First-principles data

DFT (r2SCAN) gives 2 H at a regular Si–Si bond near the interface of SiO2 on Si0.75Ge0.25(001) held at the Si lattice constant by strain (1.5 Å from interface 1 on the Si0.75Ge0.25 side) (remark: one site in one model; shallow levels aren't counted; includes a wider rearrangement of the stack; its depth differs with its charge) a stable charge across the gap of Si0.75Ge0.25 of 0.00 e.